DD-PBE0 on HSE06 geometries predicts that B on C's site next to N on C's site in 3C-SiC in F-43m (3C polytype, charge +1, spin 1/2, about Cs symmetry, nucleus: Si with 3 C at 1.87 to 1.90 Å and 1 B at 1.98 Å, 1.98 Å from the atom with the most spin, mean of 2 alike) (remark: the isotropic part lacks core polarization) has a Fermi-contact hyperfine coupling a for silicon-29 of -16.9 MHz and an anisotropic part b of the silicon-29 hyperfine interaction (where A∥ = a + 2b) of -15.8 MHz.

DD-PBE0 on HSE06 geometries gives S on Si's site next to interstitial N in diamond cubic Si in Fd-3m (charge 0, spin 1/2, about Cs symmetry, nucleus: Si with 4 Si at 2.36 to 2.37 Å, 5.91 Å from the atom with the most spin, mean of 2 alike) (remark: the cell is far too small for this state; the isotropic part lacks core polarization) a Fermi-contact hyperfine coupling a for silicon-29 of -20.2 MHz and an anisotropic part b of the silicon-29 hyperfine interaction (where A∥ = a + 2b) of -0.58 MHz.

r2SCAN on HSE06 geometries predicts that silver at the silicon position (Ag_Si) in zinc-blende Si0.5Ge0.5 (an ordered alloy, charge +1, spin 1, about Cs symmetry, nucleus: Si with 4 Ge at 2.37 to 2.40 Å, 4.72 Å from the atom with the most spin, mean of 2 alike) (remark: the isotropic part lacks core polarization) has a Fermi-contact hyperfine coupling a for silicon-29 of -4.41 MHz and an anisotropic part b of the silicon-29 hyperfine interaction (where A∥ = a + 2b) of -2.00 MHz.

DD-PBE0 on HSE06 geometries gives La on Hf's site next to a vacancy of O in HfSiO4 in I41/amd (charge +2, spin 1/2, about C1 symmetry, nucleus: Si with 4 O at 1.60 to 1.65 Å, 1.65 Å from the atom with the most spin) (remark: the defect's images may have set the spin's place; the isotropic part lacks core polarization) a Fermi-contact hyperfine coupling a for silicon-29 of 26.3 MHz and an anisotropic part b of the silicon-29 hyperfine interaction (where A∥ = a + 2b) of -0.91 MHz.

PBEsol on HSE06 geometries gives Tc on Si's site in beta-Si3N4 in P63/m (charge -2, spin 1/2, about C1 symmetry, nucleus: Si with 4 N at 1.65 to 1.78 Å, 2.6 Å from the atom with the most spin) (remark: the isotropic part lacks core polarization) a Fermi-contact hyperfine coupling a for silicon-29 of -4.46 MHz and an anisotropic part b of the silicon-29 hyperfine interaction (where A∥ = a + 2b) of -1.11 MHz.

r2SCAN on HSE06 geometries gives Ga on Si's site next to Zr on Si's site in α-quartz SiO2 in P3221 (charge 0, spin 1/2, about C1 symmetry, nucleus: Si with 4 O at 1.61 to 1.63 Å, 3.21 Å from the atom with the most spin) (remark: HSE06, which gave the structure, may spread the hole too far; the isotropic part lacks core polarization) a Fermi-contact hyperfine coupling a for silicon-29 of 0.63 MHz and an anisotropic part b of the silicon-29 hyperfine interaction (where A∥ = a + 2b) of -0.39 MHz.